Simulation summary

| compound | symmetry | case | functional | remark | substitutional energy [eV] |
|---|---|---|---|---|---|
| orthorhombic CaCu₂O₃ | No. 59 | substitutional potassium impurity at the calcium site, site fraction 1/8 | r²SCAN | - | 3.6 |
| trigonal Ti₄CP₂N | No. 164 | substitutional arsenic impurity at the phosphorus site, site fraction 1/8 | r²SCAN+SOC | - | 0.6 |
| Ag3AsS4 | Pmn21 | Se substituting for S (site 1 of 3), 1 in 16 | r²SCAN | - | 0.2 |
| Cr3Si-type Nb₃Rh | - | substitutional lithium impurity at the rhodium site, site fraction 1/8 | rev-vdW-DF2 | doubtful: it includes the strain energy of another functional's geometry | 2.5 |